DFT results

We ran MS-B86bl on Co3Ni4 (I4/mmm) and found that its density of states within about 0.2 eV of the Fermi level is 0.851 states/eV per atom, its spin polarisation near the Fermi level is -67.54 % and its largest spin moment on one atom is 1.832 μB.

When tetragonal TaTi$_{5}$Pt$_{2}$ (P-4m2) (lattice fixed to that of TaTi$_{5}$Fe$_{2}$) is calculated with GGA-PBEsol, the density of states within about 0.2 eV of the Fermi level is 0.880 states/eV per atom, the shear modulus (Hill average) is 97.63 GPa, the Young's modulus (Hill average) is 259.3 GPa, the elastic constant C11 is 434.2 GPa, the elastic constant C12 is 190.2 GPa and the elastic constant C13 is 154.2 GPa.

We ran MS1 on Sn2VS4Te2 (Cm) and found that its density of states within about 0.2 eV of the Fermi level is 0.295 states/eV per atom.

When tetragonal LiMn$_{2}$Rh$_{3}$ (P4/mmm) is calculated with DFT-LDA, the density of states within about 0.2 eV of the Fermi level is 0.899 states/eV per atom, the spin polarisation near the Fermi level is 63.89 % and the largest spin moment on one atom is 3.036 μB.

We ran HSE06 hybrid DFT on tetragonal HfPd$_{8}$ (I4/mmm) (ε_[001] = +3%, uniaxial) and found that its density of states within about 0.2 eV of the Fermi level is 0.620 states/eV per atom, its energy relative to the unstrained cell is 2.612 meV/atom and its uniaxial stress, positive in tension is 2.079 GPa.

When YCu2Ga2 (P4/nmm) is calculated with r2SCAN meta-GGA (remark: doubtful), the density of states within about 0.2 eV of the Fermi level is 0.465 states/eV per atom.

We ran r2SCAN meta-GGA on Mn5Te4 (I4/m) (spins ferromagnetic) and found that its density of states within about 0.2 eV of the Fermi level is 0.392 states/eV per atom, its spin polarisation near the Fermi level is -53.78 % and its largest spin moment on one atom is 4.275 μB.

We ran rev-vdW-DF2 on hexagonal TiMoS$_{4}$ (P-6m2) (under biaxial strain of +1% in the (0001) plane) and found that its density of states within about 0.2 eV of the Fermi level is 0.317 states/eV per atom, its energy relative to the unstrained cell is 2.407 meV/atom and its mean in-plane stress, positive in tension is 2.288 GPa.

We ran DFT-LDA on tetragonal Mg$_{5}$PdIn$_{2}$ (I4/mmm) (under biaxial strain of +1% in the (001) plane) (remark: doubtful) and found that its density of states within about 0.2 eV of the Fermi level is 0.338 states/eV per atom.

When MgAgAs-type ErNiSb (under biaxial strain of +2% in the (110) plane) is calculated with r2SCAN meta-GGA, the density of states within about 0.2 eV of the Fermi level is 2.071 states/eV per atom, the mean Fermi velocity is 0.174 10⁵ m/s, the spin polarisation near the Fermi level is -98.94 %, the largest spin moment on one atom is 2.938 μB, the energy relative to the unstrained cell is 9.752 meV/atom and the mean in-plane stress, positive in tension is 3.558 GPa.

When rhombohedral AuInSn (R3m) is calculated with r2SCAN meta-GGA, the density of states within about 0.2 eV of the Fermi level is 0.427 states/eV per atom.

We ran AM05 on tetragonal Cu$_{3}$Ag (I4/mmm) and found that its density of states within about 0.2 eV of the Fermi level is 0.281 states/eV per atom and its mean Fermi velocity is 11.27 10⁵ m/s.

When ZnV2Se4 (C2/m) (+1% biaxial strain in the (001) plane) is calculated with GGA-PBEsol, the density of states within about 0.2 eV of the Fermi level is 0.500 states/eV per atom, the energy relative to the unstrained cell is 1.319 meV/atom and the mean in-plane stress, positive in tension is 1.377 GPa.

We ran r²SCAN+rVV10 on orthorhombic TaAu (Cmme) and found that its density of states within about 0.2 eV of the Fermi level is 0.669 states/eV per atom and its mean Fermi velocity is 5.050 10⁵ m/s.

When tetragonal Sc$_{4}$BSb$_{2}$ (I4/mmm) is calculated with SCAN+rVV10, the density of states within about 0.2 eV of the Fermi level is 0.657 states/eV per atom.

We ran OFR2 on cubic HfPd$_{7}$ (Fm-3m) (under an applied pressure of 3 GPa) and found that its density of states within about 0.2 eV of the Fermi level is 0.878 states/eV per atom.